DFT results

Calculations on Ru₂SrGe₂ [Fddd, orthorhombic] with hybrid DFT (HSE06) yield a DOS near EF (about ±0.2 eV) of 0.159 states/eV per atom. With DFT (r2SCAN), we obtain for the (100) face of La₂Sb [I4/mmm, tetragonal] (thickness t = 6.9 Å) a DOS near EF (about ±0.2 eV) of 1.447 states/eV per atom. With DFT-LDA, we obtain for the (110) face of Pd₃FeTi₄ [P4/mmm, tetragonal] (thickness t = 4.0 Å) a DOS near EF (about ±0.2 eV) of 1.181 states/eV per atom, a near-EF spin polarization of 11.96 % and a maximum spin magnetic moment on a single atom of 0.814 μ_B. With hybrid DFT (HSE06), we obtain for the (110) face of Ru₇Nb₆Ta [C2/m, monoclinic] (thickness t = 8.5 Å) a DOS near EF (about ±0.2 eV) of 0.486 states/eV per atom. Calculations on Si₅CGe₄ [Cm, monoclinic] with DFT (r2SCAN) yield a DOS near EF (about ±0.2 eV) of 0.039 states/eV per atom. With hybrid DFT (HSE06), we obtain for the (010) face of Al₄Ni₂Ru₃Nb [Amm2, orthorhombic] (thickness t = 4.2 Å) (remark: doubtful) a DOS near EF (about ±0.2 eV) of 0.402 states/eV per atom. With vdW-DF-cx, we obtain for the (100) face of Cu₂BaP₂ [P4/nmm, tetragonal] (thickness t = 6.3 Å) a DOS near EF (about ±0.2 eV) of 0.557 states/eV per atom. Calculations on Cu₂Ba₃Si₄ [C2/m, monoclinic] with WC yield a DOS near EF (about ±0.2 eV) of 0.625 states/eV per atom.